gas-phase reaction Pt(PF3)3 → Pt(PF3)2 + PF3 by PBE0-D3(BJ) => Pt-P bond distance to the departing ligand in the reactant complex 2.209 Å, total Mayer-Wiberg bond order to the leaving ligand 0.63, relaxed force constant of the dissociating bond 213 N/m, Bader charge of the leaving ligand in the reactant 0.11 e, bond snapping energy (electronic, unrelaxed fragments) 189 kJ/mol